DFT results

| formula | space group | case | theory | remark | cell spin magnetic moment [μ_B] | largest local magnetic moment (spin contribution) [μ_B] |
|---|---|---|---|---|---|---|
| K2LiGaF6 | Fm-3m | Ge substituting for Ga, 1 in 4 | GGA-PBEsol | - | 1 | 0.290 |
| Ni(dca)2 (NiC4N6) | #136 | Ga dopant on a C site (Ga(C)), 1 in 16 | GGA-PBEsol | - | 7 | 1.553 |
| Rb2GeClBr3 | #71 | neutral Br vacancy (V(Br)) (6-fold site), 35-atom cell | HSE | - | 1 | 0.145 |
| TlO3Cl | #160 | neutral Tl vacancy (V(Tl)), 35-atom cell | HSE | doubtful | 0.000 | 0.000 |
| TeSO4 | #9 | F dopant on an O site (F(O)) (site 2 of 4), 1 in 16 | r²SCAN | - | 1 | 0.187 |
| LaCoN3 | P-1 | neutral N vacancy (4-fold site), 30-atom cell | r²SCAN | - | 1 | 1.093 |
| Mg7CoGe6O21 | #1 | far pair | r²SCAN | doubtful | 10 | 3.223 |
| BaMgS2O8 | #148 | vanadium dopant on a S site, 16.7% V | r2SCAN+D3(BJ) | - | 1 | 0.676 |
| KNaLaNbO5 | #129 | Hf dopant on a Nb site (Hf(Nb)), 1 in 4 | GGA-PBEsol | - | 1 | 0.095 |
| PbZnS2 | P3m1 | Cl substituting for S (site 4 of 4), 1 in 16 | r2SCAN+rVV10 | doubtful | 0.986 | 0.149 |
| Cs2ZrI3Cl3 | Fmm2 | Te substituting for Cl (site 2 of 2), 8.33% Te | AM05 | - | 1 | 0.713 |
| cobalt(II) antimonate (CoSb2O6) | #162 | neutral Sb vacancy (V(Sb)), 27-atom cell | WC | not the ground state; doubtful: the moment doesn't fit the electron count, so bands are partly filled on this k-mesh | 10.44 | 2.285 |